Al(CH$_3$)$_2$Cl* dissociation to Al(CH$_3$)Cl* + CH$_3$* on Al$_3$Ta(110)-Al was studied in rev-vdW-DF2 (remark: this method missed its lab check; the saddle has no imaginary mode on a rigid slab), where its activation barrier from the adsorbed reactant equals 0.43 eV and its energy of the transition state relative to the gas-phase reactant equals -1.08 eV. Phosphorus on the aluminum site in AlN (charge -3, spin 1/2, about C1 symmetry, nucleus: Al with 4 N at 1.86 to 1.92 Å and 1 P at 2.55 Å, 2.55 Å from the atom with the most spin) was studied in r2SCAN on HSE06 geometries (remark: this charge is never the stable one), where its quadrupole coupling eQVzz/h of ²⁷Al equals -3.98 MHz and its net spin on the atom (in its Voronoi cell) equals 0.017 electrons. the gas-phase dissociative electron attachment e⁻ + Sn(O)Me2 → Sn(O)Me + CH3⁻ was studied in PBE0-D3(BJ)//ωB97X-D3(BJ) (remark: not checked against measurements), where its thermochemical threshold energy at 0 K equals 2.28 eV. Within r2SCAN on HSE06 geometries, an oxygen–carbon defect pair (O$_{\mathrm{N}}$–C$_{\mathrm{Si}}$) in β-Si$_3$N$_4$ (charge -2, spin 1/2, on the N site with 3 Si at a mean 1.74 Å, about C1 symmetry, nucleus: N with 1 C at 1.46 Å and 2 Si at 1.74 Å, 1.46 Å from the atom with the most spin) (remark: in a test radical the isotropic part was over 25% off the all-electron value) is found to have an isotropic ¹⁴N hyperfine coupling a of 1.55 MHz and an axial ¹⁴N hyperfine coupling b (A∥ = a + 2b) of 3.62 MHz. FC6H4NH2 adsorbed on bare (0001) face of ruthenium (1.01 nm² supercell, gas pressure 10 Pa) was studied in transition-state theory on rev-vdW-DF2//r2SCAN+rVV10 (remark: this method missed its lab check on desorption), where its log10 of the equilibrium fractional coverage by the intact molecule, ignoring reactions (250 °C) equals 0.0. The reaction O-H* + Ru(dmpd)2 → O-Ru(dmpd)* + Hdmpd (Ru(dmpd)2 = bis(2,4-dimethylpentadienyl)ruthenium) on a-TiO$_2$ slab with 4.1 surface OH per nm² (1.46 nm² supercell, gas pressure 10 Pa) was studied in transition-state theory on r2SCAN+rVV10 (remark: this method missed its lab check on sticking probabilities; one patch of a glass that a learned potential made), where its Arrhenius activation energy of the reaction from the adsorbed state (250 °C) equals 0.66 eV, its log10 of the prefactor of the reaction from the adsorbed state in s⁻¹ (250 °C) equals 11.9, its log10 of the rate constant of the reaction from the adsorbed state in s⁻¹ (250 °C) equals 5.5, its log10 of the reverse rate constant in s⁻¹ (250 °C) equals 5.7 and its log10 of the forward rate per site in s⁻¹, ignoring the reverse reaction (250 °C) equals 3.2. An ordered monolayer of the amine C4H11N (R-NH2 → RNH2*, R = butyl) on clean α-Al$_2$O$_3$(0001) surface (molecules packed at 2.56 per nm², 1 to a cell) was studied in optB88-vdW on rev-vdW-DF2 geometries (remark: this kind of calculation missed its lab check; such changes were mostly too negative), where its change in work function on coating (the step in the vacuum level, with no band bending) equals -1.52 eV. AuO⁻(g) → Au⁻(g) + O(g) was studied in ωB97M-V//ωB97X-D3(BJ) (remark: not checked against measurements; unsure, as CCSD(T) disagrees; includes a large, rough spin-orbit shift; may be wrong, to judge by measurements), where its dissociation energy at 0 K equals 2.36 eV. Within LC-ωPBE-D3(BJ)/SMD//B3LYP-D4, Si(OH)$_3$–CH$_3$ + HF$_2$⁻(aq) (Si–C cleavage, low-k SiCOH cluster model) (3 additional explicit water molecules, 1 M etchant, associative pathway, not the lowest path found) (remark: this method missed its lab check) is found to have a Gibbs energy barrier at 25 °C (largest rise from the reactants or any minimum reached first) of 166.4 kJ/mol. Within HSE, potassium on the indium site in GaInZnO$_4$ (R3m) is found to have a distance from the K atom to its nearest neighbour, O (charge 0) of 2.38 Å, a displacement of the K atom from the lattice site (charge 0) of 0.29 Å, a distance from the K atom to its nearest neighbour, O (charge -1) of 2.47 Å, a displacement of the K atom from the lattice site (charge -1) of 0.20 Å, a distance from the K atom to its nearest neighbour, O (charge -2) of 2.48 Å and a displacement of the K atom from the lattice site (charge -2) of 0.07 Å. Within one-shot HSE06 on r2SCAN+rVV10 orbitals and geometries, a free-standing (111) slab of polar orthorhombic (Pca21) ZrO$_2$ with 10 cation layers (polarization along c, 1 F⁻ adsorbed on the positive surface and 1 O replaced by F on the negative surface per 46 Å² cell) (remark: not checked against measurements; the k-mesh can miss a band edge) is found to have an ionisation energy (polarization's positive face) of 7.92 eV, an ionisation energy (polarization's negative face) of 7.50 eV, an electron affinity (polarization's positive face) of 2.67 eV, an electron affinity (polarization's negative face) of 2.25 eV and a calculated band gap (counting any surface states) of 5.25 eV. Within HSE06 on r2SCAN geometries, an In atom (bonded to 6 O; 2.75 Å from the defect) at interstitial H (charge -1; as a hydroxyl; nearest metals Ga at 2.4 Å, In at 2.4 Å, Zn at 2.6 Å, In at 2.8 Å and In at 3.1 Å) in non-crystalline In–Ga–Zn oxide with [In]:[Ga]:[Zn] = 10:1:1 (remark: such values missed their lab check, which had only other elements; a learned potential made the glass; metals trap two of the electrons, and in HSE06 such forms are almost never as stable as charge +1; includes a lasting rearrangement of the glass) is found to have a quadrupole coupling C_Q of ¹¹⁵In of 267 MHz. carbon impurity at the CSL Σ3 (112)[1$\bar{1}$0] symmetric tilt boundary in face-centred cubic copper (solute in its most stable interstitial site, area per solute 0.63 nm²) was studied in r²SCAN (remark: this method missed its lab check), where its segregation energy from an interstitial site in bulk Cu (negative if bound) equals -0.57 eV. Within GGA-PBEsol, Pt_3 on TiN(111) with the next N plane completely substituted by O (unreacted on the surface) (remark: the same calculation in r2SCAN+rVV10 missed its lab check; a much lower form may have been missed; rests on an intact structure that is metastable against reacting with the surface; an idealized termination) is found to have an energy of the heaped or upright form less the flat-lying form of -1.82 eV. O-doped rock-salt (Fm3̄m) Ga$_{0.75}$Sc$_{0.25}$N with 12.5% O on the anion sublattice and 4.17% charge-compensating vacancies on the cation sublattice (zero pressure, one Ga$_{34}$Sc$_{12}$N$_{42}$O$_6$ SQS) was studied in HSE06 on r2SCAN+rVV10 geometries (remark: this method missed its lab check), where its calculated band gap (counting any defect levels) equals 2.79 eV. A Br atom (bonded to Zr; one of 4 alike) of intact adsorbed ZrBr4 on α-cristobalite SiO2(101) with 4.9 single silanols per nm² (coverage 0.61 per nm²) was studied in HSE06 ΔSCF on r2SCAN+rVV10 geometries (remark: not checked against measurements), where its core-level Br 3d5/2 binding-energy shift (relative to Br bonded to Zr in gaseous ZrBr4) equals -1.46 eV. Within HSE06 on r2SCAN+rVV10 geometries, a freestanding HfO$_2$ membrane with ($\bar{1}$11) faces and 3 cation layers, derived from the monoclinic P21/c polymorph (in-plane cell optimized, areas taken as A$_0$ (as cut), no surface passivation) (remark: not checked against measurements) is found to have a surface energy (mean of both faces) of 1.08 J/m2, an energy relative to the bulk monoclinic (P21/c) phase of 490.7 meV per cation and a magnitude of the difference between its faces' vacuum levels of 0.00 eV. Within LAK on r2SCAN geometries, a Zn atom (bonded to 4 O at 1.98 to 2.13 Å) in amorphous In-Zn-O with In:Zn = 1:5 (undefected host, quenched structure no. 1) (remark: such values missed their lab check; a learned potential made the glass) is found to have a quadrupole coupling C_Q of ⁶⁷Zn of 21.4 MHz. the gas-phase reaction CH3C(CH2)NH2 → CH3C(CH2)NH + H was studied in a collision-limit estimate on ωB97M-V//PBE0-D3(BJ) with Lindemann falloff (remark: not checked against measurements), where its log10 of an upper bound on the rate constant in s⁻¹ (300 °C, in 100 Pa of N2) equals -17.6. Within RPBE//rev-vdW-DF2, the reaction Co(acac)2(g) + 2 SiH4(g) → CoSi2(s) + 2 CH3CCH(g) + C2H4(g) + 2 CO(g) + 3 H2(g) + 2 H2O(g) (acac: acetylacetonate) (remark: this method missed its lab check, putting depositions too far uphill) is found to have an electronic reaction energy of 3.49 eV, a reaction free energy with each gas at 1 bar (200 °C) of -1.90 eV, a reaction free energy with each gas at 1 bar (300 °C) of -2.93 eV and a reaction free energy with each gas at 1 bar (400 °C) of -3.97 eV. Within transition-state theory on r2SCAN+rVV10, the etch step (*Si)2(*SiH)SiF + HCl(g) → (*Si)2SiClF + *SiH2 (HCl breaking the Si-Si dimer bond) on Si(100)-(2×1), with one H on each dimer atom (1.18 nm² cell) (remark: this method missed its lab check on barriers) is found to have a log10 of the rate of crossing the barrier in s⁻¹ (from the gas at 1 Torr, per free site, 25 °C) of -15.2, a log10 of the rate of crossing the barrier in s⁻¹ (from the gas at 1 Torr, per free site, 250 °C) of -7.4, a log10 of the rate of crossing the barrier in s⁻¹ (from the gas at 1 Torr, per free site, 600 °C) of -3.1, a log10 of the rate constant of crossing the barrier in s⁻¹ (from the adsorbed state, 25 °C) of -9.3 and a log10 of the rate constant of crossing the barrier in s⁻¹ (from the adsorbed state, 250 °C) of -0.1. Pb substituting for W at the unstable stacking fault for 1/2[11$\bar{1}$] slip on (112) in W (Im$\bar{3}$m) was studied in r²SCAN, where its Bader charge of Pb (on the site nearest the fault plane) equals -0.28 e, its distance from Pb to its nearest atom (on the site nearest the fault plane) equals 2.768 Å, its Bader charge of Pb (far from the fault) equals -0.26 e, its distance from Pb to its nearest atom (far from the fault) equals 2.825 Å and its relaxation volume (far from the fault) equals 5.7 Å³. Within PBEsol on r2SCAN geometries, Zr-site Al in amorphous Zr$_{61}$Ni$_{39}$ (site-averaged) (remark: not checked against measurements; a learned potential made the glass; only 2 sites gave a value) is found to have a substitution energy (against bulk Al and bulk Zr) of -0.47 eV. Within PBE0-D3(BJ)//ωB97X-D3(BJ), the gas-phase dissociation MoSCl3 → MoCl3 + S (remark: not checked against measurements) is found to have a bond dissociation energy at 0 K of 3.96 eV.